Simulation summary

Within r²SCAN, the point defect Sn_Ge (site 2 of 2) in GeSi4 [Cm] (1 in every 6 substituted) is found to have a substitution energy of 0.60 eV. Within GGA-PBEsol, the point defect As_Ge (next to 4 Si) in SnSi4Ge5 [Cm] (1 in every 15 substituted) is found to have a substitution energy of 0.61 eV. Within MACE-MPA-0 (machine-learned potential), the point defect As_Te (site 2 of 7) in GeBi2Sb2Te7 [P3m1] (1 in every 21 substituted) (remark: doubtful: it includes the strain energy of another functional's geometry) is found to have a substitution energy of 0.59 eV. The point defect Si_Al in alpha2-Ti3Al (1 in every 6 substituted) was studied in PET-OMat-S (machine-learned potential), where its substitution energy equals -0.76 eV.